Calculations on a neutral manganese vacancy defect (Vac_Mn) (4-fold site) in Mn2NiAuSb2 (R3m, rhombohedral) (24 atoms per supercell) with DFT-r2SCAN yield a D(E) averaged from about 0.4 eV below to about 0.4 eV above E_F of 0.275 states/eV per atom, a spin polarisation in the vicinity of the Fermi level of 43.53 %, a net μ_spin per cell of 29.73 Bohr magnetons and a maximum local spin moment of 4.036 Bohr magnetons.
Calculations on a 2D slab of AuBr with DFT-PBEsol yield a conduction band minimum below the vacuum level of 3.24 eV.
Calculations on Na4BaSrCd2Sb4 (Pm) with PBE+D3(BJ) (remark: doubtful: it includes the strain energy of another functional's geometry) yield a formation enthalpy of -0.62 eV per atom.
With DFT-r2SCAN, we obtain for the (0001) surface of hcp In (P63/mmc) (13.2 Å film) a work function φ of 3.87 eV. As measured, In (tetragonal, I4/mmm) has a work function of 4.12 eV.
Calculations on Nb2WMo (Cmm2) with PET-OMAD-S (machine-learned potential) yield a cell volume per atom of 16.5 A^3/atom.
Calculations on the (110) surface plane of TiNbC2 (P4/mmm, tetragonal) (d_slab = 8.8 Å) with PET-OMAD-S (machine-learned potential) yield a surface energy per unit area of 1.71 J/m2.
Calculations on the (100) surface of Ni2MnGa (I4/mmm) (3.7 Å film) with DFT-PBEsol yield a work function φ of 4.40 eV.
Calculations on PtNiSi2 (Pmn21, orthorhombic) with DFT (LDA) yield a D(E) averaged from about 0.4 eV below to about 0.4 eV above E_F of 0.298 states/eV per atom.
With DFT-PBEsol, we obtain for TaNbSe8 (P422) a cell volume per atom of 22.0 A^3/atom.
Calculations on a 2D slab of Bi2InSbTe6 (Cm, monoclinic) (thickness of 2 layers) with rSCAN (remark: doubtful) yield a VBM depth below vacuum of 5.00 eV.
With TPSS, we obtain for neutral interstitial carbon (C_i) in TiNiAl4 (Amm2, orthorhombic) (vs. pure elements, 36 atoms/cell) (remark: doubtful: it includes the strain energy of another functional's geometry) an E_form of 0.50 eV.
Calculations on a neutral silicon-on-niobium antisite defect (Si_Nb) in NbSiC2 (P3m1, trigonal) (vs. pure elements, 36 atoms/cell) with DFT-PBEsol yield an E_form of -0.47 eV.